DFT results

* amorphous In-Ga-Zn-O (In:Ga:Zn = 4:2:3), O atom (bonded to 2 In and 2 Zn; 3.97 Å from the defect) at interstitial H (charge +1; as a hydroxyl; nearest metals Ga at 2.4 Å, In at 2.7 Å, Ga at 2.8 Å, In at 2.8 Å and In at 2.8 Å): r²SCAN (remark: such values missed their lab check; a learned potential made the glass) ¹⁷O QCC (C_Q) 2.50 MHz, asymmetry parameter of the nuclear quadrupole interaction 0.37
* Y_Zr + V_O complex at the (010)-plane 180° domain wall in Pca2₁ orthorhombic ZrO2, no sign change of the tetragonal X_2⁻ mode, polar layers in register, net charge +1, defect at fractional positions (0, 0, 0) and (-0.25, -0.25, -0.25) of the nonpolar parent, O site with CN = 3, wall area 54 Å² per defect, wall migration by the shift-inside path (O stays in its cation tetrahedron): r2SCAN+rVV10 (remark: not checked against measurements) E_b of the pristine domain wall (same wall area) 0.096 eV
* wurtzite zinc oxide, N_{O}–N_{O} center, charge -1, spin 1/2, about Cs symmetry, nucleus: O with 4 Zn at 1.96 to 2.02 Å, 3.22 Å from the atom with the most spin, mean of 2 alike: PBEsol on HSE06 geometries isotropic ¹⁷O hyperfine constant A_iso -5.68 MHz, axial component of the ¹⁷O hyperfine tensor, (A∥ − A_iso)/2 -3.49 MHz, C_Q(¹⁷O) 0.28 MHz, local spin population from Voronoi analysis 0.021 electrons
* an isolated pair of neutral K and Ba atoms, lowest electronic state found, relative to the separate atoms: scalar-relativistic r2SCAN (remark: not checked against measurements) two-body interaction energy at 3.25 Å separation 0.178 eV, two-body interaction energy at 3.5 Å separation 0.010 eV, two-body interaction energy at 3.75 Å separation -0.092 eV
* the gas-phase ion-pair formation e⁻ + SiFClBr → SiFCl⁺ + Br⁻ + e⁻: ωB97M-V//ωB97X-D3(BJ) (remark: not checked against measurements) 0 K thermochemical threshold energy 8.72 eV
* rutile TiO2, (111) film at -2% biaxial strain, space group C2/m, the ideal rutile cell's axes a ≤ b: r2SCAN+rVV10 (remark: not checked against measurements) lattice parameter a 4.517 Å, cell length b 4.517 Å, cell length c 2.958 Å, volume per f.u. 30.17 Å3, largest deviation of α, β or γ from 90° 1.3 deg
* the gas-phase dissociation AlCl(PH3) → Al(PH3) + Cl: PBE0-D3(BJ)//ωB97X-D3(BJ) (remark: not checked against measurements) ΔE_diss(0 K) 4.83 eV
* an isolated pair of neutral H and Ar atoms, lowest electronic state found, relative to the separate atoms: scalar-relativistic CCSD(T) (remark: not checked against measurements) two-body interaction energy at 0.25 Å separation 313.4 eV, two-body interaction energy at 0.3 Å separation 224.4 eV, two-body interaction energy at 0.35 Å separation 165.0 eV, two-body interaction energy at 0.4 Å separation 122.8 eV, two-body interaction energy at 0.45 Å separation 91.98 eV, two-body interaction energy at 0.5 Å separation 69.21 eV